DFT results

HfRhCuZn (I-4m2)
functional: DFT (r2SCAN)
density ρ: 11.49 g/cc
nearest-neighbor distance averaged over all atoms: 2.735 angstrom
a-axis lattice constant: 3.970 angstrom
unit cell dimension c: 7.524 angstrom
average distance from the Cu site to its 12 nearest neighbors: 2.759 angstrom

Co<sub>4</sub>FeNi<sub>3</sub> (Im-3m)
functional: DFT (r2SCAN)
density ρ: 8.820 g/cc
nearest-neighbor distance averaged over all atoms: 2.427 angstrom
a-axis lattice constant: 5.605 angstrom
average distance from the Ni site to its 8 nearest neighbors: 2.427 angstrom

Ga<sub>2</sub>Al<sub>2</sub>P<sub>3</sub>N (P3m1)
functional: DFT (r2SCAN)
density ρ: 3.459 g/cc
nearest-neighbor distance averaged over all atoms: 2.190 angstrom
a-axis lattice constant: 3.707 angstrom
unit cell dimension c: 12.12 angstrom
average distance from the N site to its 4 nearest neighbors: 2.124 angstrom

MgCdSe2 (R3m)
functional: DFT (r2SCAN)
density ρ: 4.441 g/cc
nearest-neighbor distance averaged over all atoms: 2.596 angstrom
a-axis lattice constant: 4.274 angstrom
unit cell dimension c: 20.89 angstrom
average distance from the Cd site to its 4 nearest neighbors: 2.646 angstrom

LaPdP (F-43m)
functional: hybrid DFT (HSE06)
density ρ: 6.724 g/cc
nearest-neighbor distance averaged over all atoms: 2.809 angstrom
a-axis lattice constant: 6.487 angstrom
average distance from the P site to its 4 nearest neighbors: 2.809 angstrom

HgMg<sub>3</sub>S<sub>2</sub>Te<sub>2</sub> (R3m)
functional: DFT (r2SCAN)
density ρ: 4.339 g/cc
nearest-neighbor distance averaged over all atoms: 2.579 angstrom
a-axis lattice constant: 4.308 angstrom
unit cell dimension c: 42.34 angstrom
average distance from the Mg site to its 4 nearest neighbors: 2.607 angstrom

Sn<sub>2</sub>Si<sub>2</sub>Ge<sub>3</sub>C (Cmm2)
functional: DFT (r2SCAN)
density ρ: 5.109 g/cc
nearest-neighbor distance averaged over all atoms: 2.235 angstrom
a-axis lattice constant: 7.708 angstrom
unit cell dimension b: 7.890 angstrom
unit cell dimension c: 5.596 angstrom
⟨d<sub>NN</sub>⟩ for Si: 2.007 angstrom

Hf2Al (P-62m)
functional: DFT (r2SCAN)
density ρ: 10.51 g/cc
nearest-neighbor distance averaged over all atoms: 2.959 angstrom
a-axis lattice constant: 5.434 angstrom
unit cell dimension c: 4.745 angstrom
average distance from the Hf site to its 12 nearest neighbors: 3.085 angstrom
observed: Hf2Al (I4/mcm): density 10.283 g/cm³ (X-ray)

B<sub>5</sub>As<sub>2</sub>Sb<sub>3</sub> (Imm2)
functional: DFT (r2SCAN)
density ρ: 5.811 g/cc
nearest-neighbor distance averaged over all atoms: 2.141 angstrom
a-axis lattice constant: 3.584 angstrom
unit cell dimension b: 17.95 angstrom
unit cell dimension c: 5.055 angstrom
average distance from the B site to its 4 nearest neighbors: 2.196 angstrom

Nb<sub>4</sub>CuAl (I422)
functional: DFT (r2SCAN)
density ρ: 7.663 g/cc
nearest-neighbor distance averaged over all atoms: 2.644 angstrom
a-axis lattice constant: 6.281 angstrom
unit cell dimension c: 5.077 angstrom
average distance from the Al site to its 10 nearest neighbors: 2.665 angstrom

indium(III) oxide (C2/m)
functional: DFT (r2SCAN)
density ρ: 7.531 g/cc
nearest-neighbor distance averaged over all atoms: 2.135 angstrom
a-axis lattice constant: 13.68 angstrom
unit cell dimension b: 3.300 angstrom
unit cell dimension c: 8.298 angstrom
β (conventional cell): 101.5 °
observed: In2O3 (bcc, Ia-3): density 7.18 g/cm³

CaB<sub>2</sub>TiO<sub>6</sub> (R-3c)
functional: hybrid DFT (HSE06)
density ρ: 3.238 g/cc
nearest-neighbor distance averaged over all atoms: 1.533 angstrom
a-axis lattice constant: 4.791 angstrom
unit cell dimension c: 31.82 angstrom
average distance from the Ti site to its 6 nearest neighbors: 1.953 angstrom

V4CrMo5 (Amm2)
functional: DFT (r2SCAN)
density ρ: 8.621 g/cc
nearest-neighbor distance averaged over all atoms: 2.627 angstrom
a-axis lattice constant: 4.314 angstrom
unit cell dimension b: 4.313 angstrom
unit cell dimension c: 15.23 angstrom
mean bond length at the Cr site for 8-fold coordination: 2.630 angstrom

KCoS<sub>2</sub> (R3m)
functional: DFT (r2SCAN)
density ρ: 3.669 g/cc
nearest-neighbor distance averaged over all atoms: 2.500 angstrom
a-axis lattice constant: 3.488 angstrom
unit cell dimension c: 20.90 angstrom
average distance from the S site to its 3 nearest neighbors: 2.310 angstrom

YCu<sub>2</sub>Si<sub>2</sub> (I4/mmm)
functional: DFT (r2SCAN)
density ρ: 5.797 g/cc
nearest-neighbor distance averaged over all atoms: 2.496 angstrom
a-axis lattice constant: 3.966 angstrom
unit cell dimension c: 9.913 angstrom
average distance from the Cu site to its 4 nearest neighbors: 2.374 angstrom

Nb5Cr (Cmmm)
functional: DFT (r2SCAN)
density ρ: 8.427 g/cc
nearest-neighbor distance averaged over all atoms: 2.689 angstrom
a-axis lattice constant: 4.704 angstrom
unit cell dimension b: 13.35 angstrom
unit cell dimension c: 3.241 angstrom
average distance from the Cr site to its 8 nearest neighbors: 2.747 angstrom